Computed values

ceria (CeO2) (Fm-3m, No. 225), Pb on the Ce site; hybrid DFT (HSE06); distance from the Pb atom to its nearest neighbour, O (charge +4): 2.13 Å; displacement of the Pb atom from the lattice site (charge +4): 0.50 Å; distance from the Pb atom to its nearest neighbour, O (charge +3): 2.13 Å; displacement of the Pb atom from the lattice site (charge +3): 0.45 Å; distance from the Pb atom to its nearest neighbour, O (charge +2): 2.14 Å; displacement of the Pb atom from the lattice site (charge +2): 0.36 Å